Sn3Ge(HPO3)4 (P1) by r²SCAN → enthalpy of formation -1.6 eV per atom
Rb2Sr2Ca5 (P-3m1) by r2SCAN+rVV10 → enthalpy of formation 0.1 eV per atom
KBe4P3 (R-3m) by r²SCAN → enthalpy of formation -0.4 eV per atom
LaAg7Al5 (Imm2) by r²SCAN → enthalpy of formation -0.2 eV per atom
YSnS2I (Pnma) by r2SCAN+rVV10 → enthalpy of formation -1.4 eV per atom
Pb7Cr8SnO32 (P1) by r²SCAN → enthalpy of formation -1.8 eV per atom
Pd3Al4Ge (R3m) by r²SCAN → enthalpy of formation -0.7 eV per atom
MgPt2Sn3 (P-4m2) by r²SCAN → enthalpy of formation -0.6 eV per atom
Fe2VAl (P4/mmm) by r²SCAN → enthalpy of formation -0.2 eV per atom
boron arsenide (P-6m2) by HSE → enthalpy of formation 0.0 eV per atom
Nb2Be17 (C2/m) by r²SCAN → enthalpy of formation -0.2 eV per atom
caesium zirconate (Cmcm) by r2SCAN+rVV10 → enthalpy of formation -2.6 eV per atom
tantalum trisulfide (P21/m) by r2SCAN+rVV10 → enthalpy of formation -0.9 eV per atom
B3AsP2 (Cmc21) by r²SCAN → enthalpy of formation -0.3 eV per atom
Na2ZrSe2 (P-3m1) by r2SCAN+rVV10 → enthalpy of formation -1.2 eV per atom
MgZrSb (P4/nmm) by r²SCAN → enthalpy of formation -0.6 eV per atom
CaBe11Se12 (P-31m) by HSE → enthalpy of formation -0.5 eV per atom
Sr2NiSbO6 (I4/m) by r²SCAN → enthalpy of formation -2.2 eV per atom
Zn2SnSiN4 (Pc) by HSE → enthalpy of formation -0.4 eV per atom
Pr2IrAg (P21/m) by r²SCAN → enthalpy of formation -0.5 eV per atom
ThSc3Zr6Pt7Au3Pb7Sn3 (R3m) by r2SCAN+rVV10 → enthalpy of formation -0.9 eV per atom
Rb2Co3Ni6In6Sn5 (R3m) by r2SCAN+rVV10 → enthalpy of formation -0.1 eV per atom
MnAl7Nb7WO32 (Pm) by r2SCAN0 → enthalpy of formation -3.0 eV per atom
Ag3Ti4S8 (R3m) by r²SCAN → enthalpy of formation -1.2 eV per atom
V2SiO4 (Fd-3m) by r2SCAN+U → enthalpy of formation -2.6 eV per atom
pyrite-type CdSe2 by r2SCAN+rVV10 → enthalpy of formation -0.5 eV per atom
TaRu3C (Pm-3m) by GGA-PBEsol → enthalpy of formation -0.1 eV per atom
GdMg7Hg24PTe31 (R3m) by r2SCAN+rVV10 → enthalpy of formation -0.4 eV per atom
Li4Ir3Al5 (Imm2) by r²SCAN → enthalpy of formation -0.7 eV per atom
KNi4Sc16Ge4Te16 (P-6m2) by r2SCAN+rVV10 → enthalpy of formation -1.2 eV per atom
WZ aluminum arsenide by r2SCAN+rVV10 → enthalpy of formation -0.6 eV per atom; vs experiment: AlAs (F-43m): formation enthalpy -28 kcal/mol
KTi3Si3As3 (Fmmm) by r²SCAN → enthalpy of formation -0.6 eV per atom